Within PBEsol, interfacial Zn in the Ir(111)/N-TiN(111) coincidence interface (N-terminated TiN) (area per solute 1.02 nm², supercell with 16:13 surface cells, rotation angle 13.9°, in-plane strains in TiN of 0.8% and 0.8%) (remark: not checked against measurements; an idealized interface, with no sites tried inside the TiN) is found to have a lowest segregation energy, referenced to a substitutional site in bulk Ir (negative values favour segregation) of -1.15 eV.